DFT results

SnZnMg2O4 [C2/m, no. 12] by PBEsol (remark: doubtful: it relaxed to a cell whose proportions differ from the given one's by over 8%) → harmonic mean of the directional hole effective masses 1.351 m0, Hill shear modulus 50.38 GPa, Hill Young's modulus EH 134.2 GPa, median optical excitation energy 4.814 eV, Poisson's ratio (Voigt–Reuss–Hill average) 0.332
AlScCl6, nanosheet, +0.75% biaxial strain in its plane by LDA (remark: doubtful) → harmonic mean of the directional hole effective masses 1.538 m0
MgCd3S4 [R3m] by r²SCAN → harmonic mean of the directional hole effective masses 0.460 m0
NiLuF5 [C2/c, no. 15] by r²SCAN (remark: doubtful) → harmonic mean of the directional hole effective masses 7.820 m0
In4Al3P6As [R3m] by PBEsol → harmonic mean of the directional hole effective masses 0.240 m0
N [Immm, no. 71], at 1.5 GPa by LDA (remark: doubtful) → harmonic mean of the directional hole effective masses 3.864 m0
VNbCu2O6 [R3, no. 146] by r²SCAN (remark: doubtful) → harmonic mean of the directional hole effective masses 3.570 m0
C10H4Cl2N2S [P-1] by mTASK → harmonic mean of the directional hole effective masses 2.559 m0
orthorhombic MgSiN2 [Pna21], at 2 GPa by PBEsol → harmonic mean of the directional hole effective masses 1.401 m0, median optical excitation energy 8.816 eV
Zn5CdSe4Te2 [P31m, no. 157], -0.8% biaxial strain in the (0001) plane by PBEsol → harmonic mean of the directional hole effective masses 0.223 m0, energy relative to the unstrained structure 1.318 meV/atom, mean biaxial stress (tension positive) -0.932 GPa
AlIn3O6 [Cmc2_1, no. 36], on the lattice of Lu3AlO6 by r²SCAN (remark: doubtful) → harmonic mean of the directional hole effective masses 1.879 m0
Zr4Pt4SnGeSi2 [Pm], -2.4% uniaxial strain along [001] by r²SCAN → harmonic mean of the directional hole effective masses 0.411 m0, energy relative to the unstrained structure 6.901 meV/atom, applied uniaxial stress (σ > 0 for tension) -4.652 GPa